Calculated properties

[ωB97X-D3(BJ)] pre-reaction complex of the gas-phase protolysis Ga(NH2)F2 + NH3 → Ga(NH2)2F + HF, singlet: interatomic distance R(Ga-F) for the bond cleaved during the reaction = 1.78 Å, Mayer bond order of the Ga–F bond broken in the reaction = 0.93, interatomic distance R(H-N) for the bond cleaved during the reaction = 1.02 Å, Mayer bond order of the H–N bond broken in the reaction = 0.97, Ga–N distance (bond formed in the reaction) = 2.08 Å, Ga–N Mayer BO (bond made in the reaction) = 0.52
[ωB97X-D3(BJ)] GaH3···AlH2F product complex formed by gas-phase ligand exchange between GaH2F and AlH3, singlet: interatomic distance R(Ga-F) for the bond cleaved during the reaction = 3.60 Å, Mayer bond order of the Ga–F bond broken in the reaction = 0.00, interatomic distance R(Al-H) for the bond cleaved during the reaction = 3.47 Å, Mayer bond order of the Al–H bond broken in the reaction = 0.00, Ga–H distance (bond formed in the reaction) = 1.55 Å, Ga–H Mayer BO (bond made in the reaction) = 0.96